Simulation summary

| compound | space group | system | theory | remark | result | observed |
|---|---|---|---|---|---|---|
| Sc2Ti2CdSb | I4mm | - | r2SCAN+SOC | - | total magnetic moment per atom 0.6 μB per atom | - |
| TaOF2 | P4/mmm | - | DFT-LDA | - | formation energy -3.1 eV/atom | - |
| Al2As5B4P | Cm, monoclinic | - | SevenNet-l3i5 (machine-learned potential) | - | G_Hill 47.10 GPa; Hill Young's modulus EH 120.7 GPa; Hill-averaged Poisson ratio 0.281; theoretical Vickers hardness (Hv, empirical model) 7.113 GPa; longitudinal sound velocity vl (polycrystalline) 5.996 km/s; polycrystalline transverse sound velocity 3.307 km/s | - |
| CsHgGaF6 | P312 | +1.5% shear strain between [11-20] and [1-100] | HSE | - | theoretical minimum direct energy gap 5.175 eV; strain energy per atom 0.131 meV per atom; tangential stress 0.140 GPa | - |
| Cr4HfTi | Pmma, orthorhombic | -1.5% strain applied along the [100] axis | HSE | - | theoretical band gap 0.0 eV | - |
| AuCu2GaS4 | I-42m, tetragonal | - | PET-OMat-S (machine-learned potential) | without LO-TO splitting | highest Γ-point phonon frequency 328 1/cm | - |
| Mg4Pt2PdAu | R-3m | - | HSE | - | formation energy -0.8 eV/atom | - |
| Ti4CoCu | P4/mmm | on the lattice of Ti4CoAg | GGA-PBEsol | - | D(E) averaged from about 0.2 eV below to about 0.2 eV above EF 0.703 states/eV per atom; spin polarisation in the vicinity of the Fermi level 3.36 %; largest single-site spin moment (m_max) 0.416 μB; magnetocrystalline anisotropy energy (positive for an easy axis) 0.000 meV per atom; magneto-crystalline anisotropy energy (MAE) per volume (positive values favour an easy axis) -0.004 MJ/m³; atomic orbital magnetic moment (most magnetic element) 0.014 μB | - |
| CN3V2W2 | Cmmm, orthorhombic | - | PET-OMat-S (machine-learned potential) | - | volume 10 Å³/atom | - |
| AlCa2GaN2 | P4mm, tetragonal | - | HSE | doubtful: it includes the strain energy of another functional's geometry | formation energy -0.8 eV/atom | - |
| Eu2SeSnTe2 | Immm, orthorhombic | - | GGA-PBEsol | - | density 6.813 g/cm3; mean nearest-neighbour distance 3.079 angstrom; length of lattice vector a 4.376 angstrom; unit-cell parameter b 6.303 angstrom; unit-cell edge length c 13.37 angstrom; mean bond length between the Eu site and its 6 nearest neighbours 3.127 angstrom | - |
| Pt2S5SeTi | P3m1, trigonal | biaxial ε∥ = -1%, (0001) plane | M06-SX | - | theoretical band gap 0.7 eV | - |
| Y2CuAgSe4 | C2/m | C2/m order with 0% unlike pairs | r²SCAN | - | energy relative to the Pm ordering 4.447 meV per atom | - |
| OPtTi3 | Pm-3m, cubic | - | r²SCAN | - | D(E) averaged from about 0.2 eV below to about 0.2 eV above EF 0.663 states/eV per atom; spin polarisation in the vicinity of the Fermi level 48.60 %; largest single-site spin moment (m_max) 0.338 μB | - |
| CoGe2Pd3 | P3m1, trigonal | - | GGA-PBEsol | - | volume 14 Å³/atom | - |
| FeNaP2Ru | I-4m2, tetragonal | - | WC | - | D(E) averaged from about 0.2 eV below to about 0.2 eV above EF 0.619 states/eV per atom | - |
| AlCd4GaPd2 | P-6m2, hexagonal | biaxial ε∥ = +2.4%, (0001) plane | HSE | - | theoretical band gap 0.0 eV | - |
| Cu2FeAl | Fm-3m | - | PET-OMat-S (machine-learned potential) | not the ground state | frequency of the lowest Γ-point optical mode (negative values denote imaginary frequencies) 150.9 1/cm | - |
| Fe3Pt2Rh | P3m1, trigonal | - | r²SCAN | - | volume 14 Å³/atom | - |
| monoclinic ferrocene (C10H10Fe) | - | pressurized to 1 GPa | rVV10 | - | volume 8 Å³/atom | - |
| BiPd2 | Cmc21, orthorhombic | using the Pd2Sb cell parameters | r²SCAN | - | mean nearest-neighbour distance 2.685 angstrom; avg. 1NN shell distance (Bi site) 2.745 angstrom | - |
| CrS2Sb | C2/m, monoclinic | - | r2SCAN+rVV10 | doubtful: it includes the strain energy of another functional's geometry | formation energy -0.7 eV/atom | - |
| Ge2MoPdSi2 | R-3m, rhombohedral | - | r²SCAN | - | density 6.674 g/cm3; mean nearest-neighbour distance 2.543 angstrom; length of lattice vector a 3.883 angstrom; unit-cell edge length c 23.09 angstrom; mean bond length between the Mo site and its 8 nearest neighbours 2.617 angstrom | - |
| As2BGa | P-4m2, tetragonal | - | evGW0@r2SCAN | - | theoretical minimum direct energy gap 1.398 eV | - |
| AsSe3Tl3 | R3m, rhombohedral | +1.5% strain applied along the [1-100] axis | GW (G0W0@PBEsol) | - | theoretical band gap 0.8 eV | unstrained AsSe3Tl3 (R3m): band gap = 1.3 eV |
| NiO4Pb3 | R-3c, rhombohedral | - | GGA-PBEsol | - | total magnetic moment per atom 0.2 μB per atom | - |
| Bi2O2Se | I4/mmm | +2.25% shear strain between [001] and [100] | HISS+SOC | - | theoretical minimum direct energy gap 1.778 eV | - |
| As2BaO8V | C2/m, monoclinic | biaxial ε∥ = +1%, (001) plane | r²SCAN | - | largest V–ligand distance in the first coordination shell 1.956 angstrom; εzz (z normal to the (001) plane) -0.548 % | - |
| H11NO2Si4Te | Pmn21, orthorhombic | - | rVV10 | - | electron band mass 1.18 m_e | - |
| AgIn2PSe2 | I-4m2, tetragonal | - | r²SCAN | - | formation energy -0.5 eV/atom | - |
| CoGe3Pd3Zr2 | Amm2, orthorhombic | - | GGA-PBEsol | - | theoretical band gap 0.0 eV | - |
| Ba3Ni2O6 | I4/mmm | -2.4% biaxial strain in the (100) plane | r²SCAN | doubtful: two programs disagree under PBEsol | strain energy per atom 9.366 meV per atom | - |